Simulation summary

| Compound | Symmetry | System | measured | Theory | Remark | Formation energy from the elements [eV atom⁻¹] |
|---|---|---|---|---|---|---|
| Ga4P3Bi | P-43m | - | - | PET-OMat-S+D3(BJ) (machine-learned potential) | - | -0.18 |
| RbLiWO4 | I-4 | - | - | HSE06 hybrid DFT | - | -2.26 |
| ordered HfS0.5Se1.5 | P21/m | 2D slab, 1 layer | - | HSE06+D3(BJ) | doubtful: it includes the strain energy of another functional's geometry | -1.46 |
| ordered WTe0.75S1.25 | Pm | - | - | vdW-DF2 | doubtful: it includes the strain energy of another functional's geometry | -0.35 |
| MgPb7Se8 | C2/m | - | - | optB88-vdW | doubtful: it includes the strain energy of another functional's geometry | -0.69 |
| MgS | P42/mnm | - | MgS (niningerite, Fm-3m): formation enthalpy -348 kJ/mol (298.15 K) | DFT (PBEsol) | - | -1.40 |
| Ir8AgPtCu2 | Imm2 | - | - | PET-OMat-S (machine-learned potential) | - | 0.22 |
| Ga2AlN2As | Imm2 | - | - | HSE06 hybrid DFT | doubtful: it includes the strain energy of another functional's geometry | -0.43 |
| YZrP2 | R-3m | - | - | rev-vdW-DF2 | doubtful: it includes the strain energy of another functional's geometry | -1.57 |
| TaCrN | P31m | - | - | DFT (PBEsol) | - | -0.70 |
| Bi3S4 | R-3m | - | - | r2SCAN meta-GGA | doubtful: it includes the strain energy of another functional's geometry | -0.31 |
| Mg2HfGeO6 | R3 | - | - | WC | doubtful: it includes the strain energy of another functional's geometry | -2.70 |
| RhPoBr | C2/m | - | - | r2SCAN+D3(BJ) | - | -0.52 |
| Fe5CoPt4 | Pmmm | - | - | r2SCAN meta-GGA | - | -0.27 |
| Sc8Ru2ZnCu | I4/mmm | - | - | DFT (PBEsol) | - | -0.30 |
| La4Ni4Fe3RuAl8 | I-42m | - | - | DFT (PBEsol) | - | -0.36 |
| Sr2MgPd4Sb3 | P-4m2 | - | - | r2SCAN+SOC | doubtful: it includes the strain energy of another functional's geometry | -0.86 |
| MgSc3Zn | Cmcm | - | - | r2SCAN meta-GGA | - | -0.15 |
| BaCrP2O7 | P-1 | - | - | r2SCAN meta-GGA | - | -2.71 |
| Sr2Pt2Pd2P3 | I-4m2 | - | - | r2SCAN+D3(BJ)-ATM | doubtful: it includes the strain energy of another functional's geometry | -1.06 |
| KInTe2 | I4/mcm | - | - | PET-OMat-S (machine-learned potential) | - | -0.72 |
| TiSn2Pt2Se10 | C2/m | - | - | MACE-MPA-0 (machine-learned potential) | doubtful: it includes the strain energy of another functional's geometry | -0.50 |
| Ti2NbGe6 | C222 | - | - | DFT (PBEsol) | - | -0.50 |
| ordered PbSn2Te0.5S0.5Se2 | Cmmm | - | - | PET-MAD-S 1.6 (machine-learned potential) | - | -0.45 |